DFT results

When tungstenite (WS2) in P6_3/mmc, No. 194 is calculated with DD-RSH-CAM, the calculated maximum gap around the Fermi energy is 1.584 eV and the calculated E_gap (HOMO-LUMO) is 1.584 eV. When WS2 (P63/mmc) is measured, the band gap is 1.4 eV (indirect, bulk).
We ran HSE06+D3(BJ) on Br substituting for Cl (Br_Cl) in ThSe2Cl2 in C2/m, No. 12 (1 out of 12) and found that its calculated maximum gap around the Fermi energy is 1.849 eV and its calculated E_gap (HOMO-LUMO) is 1.849 eV.
We ran Hartree-Fock on Cs2ZrI3Cl3 in Fmm2 and found that its calculated maximum gap around the Fermi energy is 9.399 eV and its calculated E_gap (HOMO-LUMO) is 9.399 eV.
When La3BiO6 (lanthanum bismuth oxide) in R-3, No. 148 is calculated with HSE, the calculated maximum gap around the Fermi energy is 3.868 eV and the calculated E_gap (HOMO-LUMO) is 3.868 eV.
When Cr substituting for Ta in Ta2O5 in Pmmn (6.25% Cr) is calculated with r2SCAN+rVV10, the calculated maximum gap around the Fermi energy is 1.131 eV and the calculated E_gap (HOMO-LUMO) is 1.131 eV. Experimentally, undoped Ta2O5 (phase not stated) has a band gap of 4.0 eV.
When Hg substituting for Cu (Hg_Cu) in wurtzite-stannite Cu2ZnSiS4 (1 out of 8) is calculated with r2SCAN+rVV10, the calculated maximum gap around the Fermi energy is 0.815 eV and the calculated E_gap (HOMO-LUMO) is 0.000 eV. Experiment gives undoped Cu2ZnSiS4 (orthorhombic, wurtzite-derived, Pmn21) a band gap of 2.94 eV.
When BaAl4O7 (barium aluminum oxide) in C2/c, No. 15 is calculated with r²SCAN, the calculated maximum gap around the Fermi energy is 4.347 eV and the calculated E_gap (HOMO-LUMO) is 4.347 eV.
We ran mBEEF on I substituting for Te (I_Te) in ordered PbS0.75Te0.25 in Amm2, No. 38 (1 out of 4) and found that its calculated maximum gap around the Fermi energy is 0.523 eV and its calculated E_gap (HOMO-LUMO) is 0.000 eV.
When ordered LiMg0.5Zn0.5N in R3m, No. 160 is calculated with HISS, the calculated maximum gap around the Fermi energy is 3.424 eV and the calculated E_gap (HOMO-LUMO) is 3.424 eV.
We ran r2SCAN+rVV10 on Hf substituting for Bi in BiAlF6 in R-3 (1 in 4) and found that its calculated maximum gap around the Fermi energy is 5.575 eV and its calculated E_gap (HOMO-LUMO) is 0.000 eV.
When Li5NbO5 (lithium niobium oxide) in C2/c, No. 15 is calculated with vdW-DF-cx, the calculated maximum gap around the Fermi energy is 4.095 eV and the calculated E_gap (HOMO-LUMO) is 4.095 eV.
When a neutral interstitial Cu atom (Cu_i) in ordered In0.2Ga0.2Al0.6As in Cm, No. 8 (30 atoms per supercell) is calculated with HSE, the calculated maximum gap around the Fermi energy is 1.744 eV and the calculated E_gap (HOMO-LUMO) is 0.000 eV.
When a neutral Te vacancy in NbTeBr3 in P2/c (40-atom cell) is calculated with HISS, the calculated maximum gap around the Fermi energy is 1.868 eV and the calculated E_gap (HOMO-LUMO) is 1.868 eV.
When Si3CGe2 in C222_1, No. 20 is calculated with vdW-DF3-opt1, the calculated maximum gap around the Fermi energy is 0.332 eV and the calculated E_gap (HOMO-LUMO) is 0.332 eV.
We ran LDA on W substituting for Mg in MgAl2O4 in I41/amd (1 in 4) and found that its calculated maximum gap around the Fermi energy is 3.640 eV and its calculated E_gap (HOMO-LUMO) is 0.000 eV.
When a neutral native O interstitial (O_i) in Sr3GeO5 in P-43m, No. 215 (36 atoms per supercell) is calculated with PBEsol+D3(BJ), the calculated maximum gap around the Fermi energy is 2.377 eV and the calculated E_gap (HOMO-LUMO) is 2.377 eV.